Crystal  Symmetry  System  Functional  Electronic density of states near the Fermi level (within about 0.4 eV) [states/eV per atom]
CoNiZr2  P21/m  Co-site Al (AlCo), Al doping level: 25%  DFT-LDA  0.822